Simulation summary

Task: estimate the r²SCAN result for Mo3S3Se5W [P3m1, trigonal] (+4.5% shear deformation between [0001] and [1-100]).
Answer: mean electron mass 0.60 m_e

Task: estimate the PBEsol result for CdZnGeO4 [Imma] (on the lattice of CdZnSiO4).
Answer: mean electron mass 0.22 m_e